First-principles data

La4MnSn8 (#25) | r²SCAN | density of states at the Fermi energy: 0.40 per eV per atom
LaRhAuAl2 (#129) | r²SCAN | mean net atomic charge of La from Bader analysis: 1.61 e | mean net atomic charge of Rh from Bader analysis: -1.95 e | mean net atomic charge of Au from Bader analysis: -2.90 e | mean net atomic charge of Al from Bader analysis: 1.62 e